DFT results

## Ba₂MgB₂S₆(100) (C2/m), 5.0 Å thick layer
LDA results
calculated VBM–CBM gap: 2.03 eV

## CrNbCN (R3m), (11-20) surface, 6.1 Å film
HSE12s results
calculated VBM–CBM gap: 0.00 eV

## LaTlSeTe(112̄0) (R3m), 6.7 Å thick layer
HSE12s+SOC results
calculated VBM–CBM gap: 1.37 eV

## Li₂SOH₂ (Pmn2₁)
revM06 results
calculated VBM–CBM gap: 6.04 eV

## Hg5Se3Te2 (Imm2), (010) surface, 11.1 Å film
PBEsol results
calculated VBM–CBM gap: 0.23 eV

## GdPdSb₂(101) (P4/nmm), 8.0 Å thick layer
HSE06 results
calculated VBM–CBM gap: 0.00 eV

## Pd₆Ag₂B(111) (Fm3̄m), 18.5 Å thick layer
HSE12s results
calculated VBM–CBM gap: 0.00 eV

## Ta3W (R-3m), (0001) surface, 4.7 Å film
HSE06 results
calculated VBM–CBM gap: 0.00 eV

## Cu10Hg4AlGa (Cmmm)
HISS results
calculated VBM–CBM gap: 0.00 eV

## FeCu₂Al₄(101̄1) (R3̄m), 10.5 Å thick layer
PBEsol+DMFT results
calculated VBM–CBM gap: 0.00 eV

## Ag4CdHgBr8 (Amm2)
PBEsol results
calculated VBM–CBM gap: 1.13 eV

## Rb₂In₂As₂O (C2/m)
HSE06 results
calculated VBM–CBM gap: 1.55 eV

## Hf2Ta2S3Se5 (Pm), sheet, 1 layer
LDA results
calculated VBM–CBM gap: 0.00 eV

## Ta₂MoCo₉ (P3̄m1)
OFR2 results
calculated VBM–CBM gap: 0.00 eV

## Sn3S3Se2Te (Cm), sheet, 2 layers
HSE12s+SOC results
calculated VBM–CBM gap: 0.28 eV

## ordered HfAl₀.₅Ga₂.₅ (Cmmm)
HSEsol results
calculated VBM–CBM gap: 0.00 eV